First-principles data

| compound | space group | case | theory | volume [Å³ per atom] |
|---|---|---|---|---|
| IrNiSi4 | P4/mmm | - | PET-OMat-S (machine-learned potential) | 14.4 |
| WSTe | #160 | (0001) in-plane biaxial strain of -0.5% | r2SCAN+D3(BJ) | 21.2 |